formula; symmetry; case; method; frequency of the lowest Γ-point optical mode (negative values denote imaginary frequencies) [cm-1]
Ti3MoSi3Ge; Pm; -; PET-MAD-S 1.6 (machine-learned potential); 109.5
InGaPAs; P3m1, no. 156; -2.4% biaxial strain in the (0001) plane, other dimensions held; GFN1-xTB (tight binding); 28.00
cubic CsPbBr3; Pm-3m, no. 221; +1.8% shear strain between [110] and [001]; PET-OMAD-S (machine-learned potential); -27.26
wurtzite InSb; -; +0.8% biaxial strain in the (0001) plane; MACE-MPA-0+D3(BJ) (machine-learned potential); 33.06
As2SeTe2; R3m, no. 160; -; PET-OMAD-S+D3(BJ) (machine-learned potential); 67.48
LaLuIn2O6; R32, no. 155; -; MACE-MPA-0 (machine-learned potential); -173.8
hexagonal close-packed Ru; -; +1.5% biaxial strain in the (10-10) plane; EAM (force field); 185.2
VSi4C4Sn; Imm2, no. 44; -; MACE-MPA-0 (machine-learned potential); -48.87